Calculated properties

Mg4In2Bi (I-42d) by DFT-r2SCAN -> unscreened Drude plasma frequency ħω_p 4.05 eV, energy of the lowest plasmon mode 11.46 eV, −ε1/ε2 at 633 nm 0.97, fraction of incident sunlight absorbed by an opaque specimen 23 %, fraction of daylight transmitted by a 10-nm-thick film 19 %, spectral width of the hyperbolic regime 0.00 eV
ScPt2Si3 (C2/m) by DFT-r2SCAN -> unscreened Drude plasma frequency ħω_p 3.63 eV, lowest principal unscreened plasma frequency 2.27 eV, energy of the lowest plasmon mode 19.54 eV, fraction of incident sunlight absorbed by an opaque specimen 47 %, fraction of daylight transmitted by a 10-nm-thick film 23 %, spectral width of the hyperbolic regime 0.00 eV
In2Ga4Bi (P2/m) by DFT-r2SCAN -> unscreened Drude plasma frequency ħω_p 8.24 eV, lowest principal unscreened plasma frequency 5.85 eV, energy of the lowest plasmon mode 12.68 eV, −ε1/ε2 at 633 nm 1.6, fraction of incident sunlight absorbed by an opaque specimen 13 %, fraction of daylight transmitted by a 10-nm-thick film 11 %
MnPdPt2 (P4/mmm) by DFT-r2SCAN -> unscreened Drude plasma frequency ħω_p 6.35 eV, lowest principal unscreened plasma frequency 5.90 eV, −ε1/ε2 at 633 nm 0.15, fraction of incident sunlight absorbed by an opaque specimen 34 %, fraction of daylight transmitted by a 10-nm-thick film 17 %, spectral width of the hyperbolic regime 0.00 eV
YNi4As2 (R-3m) by DFT-r2SCAN -> unscreened Drude plasma frequency ħω_p 4.01 eV, lowest principal unscreened plasma frequency 2.11 eV, energy of the lowest plasmon mode 17.94 eV, −ε1/ε2 at 633 nm 0.16, fraction of incident sunlight absorbed by an opaque specimen 43 %, fraction of daylight transmitted by a 10-nm-thick film 38 %
MgSc2Se3 (Immm) by DFT-r2SCAN -> unscreened Drude plasma frequency ħω_p 3.88 eV, lowest principal unscreened plasma frequency 2.32 eV, energy of the lowest plasmon mode 2.09 eV, width of the transparency window above the plasmon 1.00 eV, −ε1/ε2 at 633 nm 0.55, fraction of incident sunlight absorbed by an opaque specimen 55 %
Ni6GaAs (P4/mmm) by DFT-r2SCAN -> unscreened Drude plasma frequency ħω_p 2.19 eV, lowest principal unscreened plasma frequency 2.02 eV, energy of the lowest plasmon mode 18.61 eV, −ε1/ε2 at 633 nm 0.62, fraction of incident sunlight absorbed by an opaque specimen 34 %, fraction of daylight transmitted by a 10-nm-thick film 20 %
LaCuGe (P6_3/mmc) by DFT-r2SCAN -> unscreened Drude plasma frequency ħω_p 1.90 eV, lowest principal unscreened plasma frequency 1.01 eV, energy of the lowest plasmon mode 13.60 eV, fraction of incident sunlight absorbed by an opaque specimen 51 %, fraction of daylight transmitted by a 10-nm-thick film 35 %, spectral width of the hyperbolic regime 0.00 eV
NbVNi (Imma) by DFT-r2SCAN -> unscreened Drude plasma frequency ħω_p 3.28 eV, lowest principal unscreened plasma frequency 2.86 eV, energy of the lowest plasmon mode 9.52 eV, −ε1/ε2 at 633 nm 0.01, fraction of incident sunlight absorbed by an opaque specimen 36 %, fraction of daylight transmitted by a 10-nm-thick film 16 %
CaAu2Bi2 (P2_1/m) by r²SCAN+rVV10 -> unscreened Drude plasma frequency ħω_p 2.95 eV, lowest principal unscreened plasma frequency 1.85 eV, energy of the lowest plasmon mode 11.60 eV, −ε1/ε2 at 633 nm 0.02, fraction of incident sunlight absorbed by an opaque specimen 41 %, fraction of daylight transmitted by a 10-nm-thick film 21 %
CaMg12Zn5 (Immm) by DFT-r2SCAN -> unscreened Drude plasma frequency ħω_p 4.99 eV, lowest principal unscreened plasma frequency 4.89 eV, energy of the lowest plasmon mode 11.10 eV, −ε1/ε2 at 633 nm 1.5, fraction of incident sunlight absorbed by an opaque specimen 18 %, fraction of daylight transmitted by a 10-nm-thick film 21 %
NiPd2Zn4 (I4/mmm) by DFT-r2SCAN -> unscreened Drude plasma frequency ħω_p 6.62 eV, lowest principal unscreened plasma frequency 6.23 eV, energy of the lowest plasmon mode 12.14 eV, −ε1/ε2 at 633 nm 0.85, fraction of incident sunlight absorbed by an opaque specimen 30 %, fraction of daylight transmitted by a 10-nm-thick film 35 %
Ba3Ni4Ga4 (I-43m) by DFT-r2SCAN -> unscreened Drude plasma frequency ħω_p 2.99 eV, energy of the lowest plasmon mode 11.25 eV, −ε1/ε2 at 633 nm 0.05, fraction of incident sunlight absorbed by an opaque specimen 43 %, fraction of daylight transmitted by a 10-nm-thick film 28 %, interband ε2 averaged over 800–2500 nm 33
CaScGe2 (Amm2) by DFT-r2SCAN -> unscreened Drude plasma frequency ħω_p 3.32 eV, lowest principal unscreened plasma frequency 1.71 eV, energy of the lowest plasmon mode 14.49 eV, fraction of incident sunlight absorbed by an opaque specimen 54 %, fraction of daylight transmitted by a 10-nm-thick film 31 %, spectral width of the hyperbolic regime 0.00 eV
CaIr2Al2 (P4/mbm) by DFT-r2SCAN -> unscreened Drude plasma frequency ħω_p 4.81 eV, lowest principal unscreened plasma frequency 4.06 eV, energy of the lowest plasmon mode 17.41 eV, −ε1/ε2 at 633 nm 0.07, fraction of incident sunlight absorbed by an opaque specimen 43 %, fraction of daylight transmitted by a 10-nm-thick film 28 %
Ti6C3O2N (C2/m) by DFT-r2SCAN -> unscreened Drude plasma frequency ħω_p 4.32 eV, lowest principal unscreened plasma frequency 3.17 eV, energy of the lowest plasmon mode 12.06 eV, −ε1/ε2 at 633 nm 0.68, fraction of incident sunlight absorbed by an opaque specimen 42 %, fraction of daylight transmitted by a 10-nm-thick film 58 %
Y3Ag2Au (P4/mmm) by DFT-r2SCAN -> unscreened Drude plasma frequency ħω_p 4.97 eV, lowest principal unscreened plasma frequency 4.73 eV, energy of the lowest plasmon mode 11.60 eV, −ε1/ε2 at 633 nm 0.68, fraction of incident sunlight absorbed by an opaque specimen 38 %, fraction of daylight transmitted by a 10-nm-thick film 55 %
TiNb2Ir3 (Cmmm) by DFT-r2SCAN -> unscreened Drude plasma frequency ħω_p 5.44 eV, lowest principal unscreened plasma frequency 4.26 eV, energy of the lowest plasmon mode 13.03 eV, fraction of incident sunlight absorbed by an opaque specimen 39 %, fraction of daylight transmitted by a 10-nm-thick film 13 %, spectral width of the hyperbolic regime 0.00 eV
AlB2 (P6/mmm) by DFT-r2SCAN -> unscreened Drude plasma frequency ħω_p 9.19 eV, lowest principal unscreened plasma frequency 8.44 eV, energy of the lowest plasmon mode 3.10 eV, interband absorption edge 3.80 eV, width of the transparency window above the plasmon 0.70 eV, −ε1/ε2 at 633 nm 3.0
ThOs2Ge2 (I4/mmm) by DFT-r2SCAN -> unscreened Drude plasma frequency ħω_p 4.20 eV, lowest principal unscreened plasma frequency 3.21 eV, energy of the lowest plasmon mode 16.77 eV, fraction of incident sunlight absorbed by an opaque specimen 53 %, fraction of daylight transmitted by a 10-nm-thick film 31 %, spectral width of the hyperbolic regime 0.00 eV
Hf2Zr3Rh (Cmmm) by DFT-r2SCAN -> unscreened Drude plasma frequency ħω_p 3.93 eV, lowest principal unscreened plasma frequency 3.05 eV, energy of the lowest plasmon mode 16.63 eV, −ε1/ε2 at 633 nm 0.27, fraction of incident sunlight absorbed by an opaque specimen 37 %, fraction of daylight transmitted by a 10-nm-thick film 24 %
Ag2Sn3Se6 (C2/m) by DFT-r2SCAN -> unscreened Drude plasma frequency ħω_p 3.56 eV, lowest principal unscreened plasma frequency 3.14 eV, energy of the lowest plasmon mode 16.31 eV, fraction of incident sunlight absorbed by an opaque specimen 60 %, fraction of daylight transmitted by a 10-nm-thick film 36 %, spectral width of the hyperbolic regime 0.01 eV
LaMg3Al2 (Immm) by DFT-r2SCAN -> unscreened Drude plasma frequency ħω_p 2.42 eV, energy of the lowest plasmon mode 12.01 eV, −ε1/ε2 at 633 nm 0.20, fraction of incident sunlight absorbed by an opaque specimen 37 %, fraction of daylight transmitted by a 10-nm-thick film 15 %, spectral width of the hyperbolic regime 0.00 eV
Y4GaCTe (Cmcm) by DFT-r2SCAN -> unscreened Drude plasma frequency ħω_p 2.09 eV, lowest principal unscreened plasma frequency 1.84 eV, energy of the lowest plasmon mode 14.43 eV, fraction of incident sunlight absorbed by an opaque specimen 52 %, fraction of daylight transmitted by a 10-nm-thick film 37 %, spectral width of the hyperbolic regime 0.00 eV